First-principles data

We ran GGA-PBEsol on Ba2Ca2Au4BiSb3 (Cm) and found that its lattice constant a is 18.77 Å, its lattice constant b is 4.720 Å, its lattice constant c is 8.176 Å, its density is 8.741 g/cm³, its mean distance to the nearest neighbour is 2.923 Å and its β of the conventional cell is 115.7 °. We ran r2SCAN+D3(BJ) on C8H12O4 (No. 2) and found that its lattice constant a is 5.674 Å, its lattice constant b is 5.938 Å, its lattice constant c is 6.197 Å, its density is 1.506 g/cm³, its mean distance to the nearest neighbour is 1.119 Å and its shortest distance from O to its first shell of neighbours is 0.972 Å.